According to hybrid DFT (HSE06), a tin substitutional on chromium (next to 4 Cr and 4 Ti) in Cr₂MnTi (F4̄3m, No. 216) (1-in-16 replacement) has a D(E) averaged from about 0.4 eV below to about 0.4 eV above EF of 0.519 states/eV per atom. According to HISS, a cerium substitutional on titanium (6-fold site) in epsilon-titanium monoxide (16.7% Ce-doped) (remark: doubtful: the average over energy may be far from the value at the Fermi level itself, and can even change the other way) has a D(E) averaged from about 0.4 eV below to about 0.4 eV above EF of 0.076 states/eV per atom. According to DFT (PBEsol), an antimony substitutional on germanium in A15 GeV₃ (Pm3̄n, No. 223) (1-in-8 replacement) has a D(E) averaged from about 0.4 eV below to about 0.4 eV above EF of 1.231 states/eV per atom. At the hybrid DFT (HSE06) level, a calcium substitutional on strontium (next to 5 Ga and 2 Ge) in Ga₃GeSr₄ (Pmm2, No. 25) (1-in-16 replacement) shows a D(E) averaged from about 0.4 eV below to about 0.4 eV above EF of 0.491 states/eV per atom. At the DFT (PBEsol) level, SrLaSi3 (Cmcm) shows a D(E) averaged from about 0.4 eV below to about 0.4 eV above EF of 0.555 states/eV per atom. According to HISS, a tin substitutional on aluminum in Al₃Ge₂NiSr₃ (P6̄2m, No. 189) (11.1% Sn-doped) has a D(E) averaged from about 0.4 eV below to about 0.4 eV above EF of 0.279 states/eV per atom. At the DFT (r2SCAN) level, Ti6C3S2 (C2/m) shows a D(E) averaged from about 0.4 eV below to about 0.4 eV above EF of 0.494 states/eV per atom. At the DFT (PBEsol) level, YSc2InN (P2/m) shows a D(E) averaged from about 0.4 eV below to about 0.4 eV above EF of 0.464 states/eV per atom.